We ran PBEsol+D3 on a (11-20) slab of AlInPAs (R3m, rhombohedral) (4.1 Å film) (remark: doubtful: it includes the strain energy of another functional's geometry) and found that its surface energy per unit area is 0.72 J m⁻². When a (010) slab of ZnHg2Te3 (Imm2, orthorhombic) (20.6 Å film) is calculated with PBE, the surface energy per unit area is 0.12 J m⁻².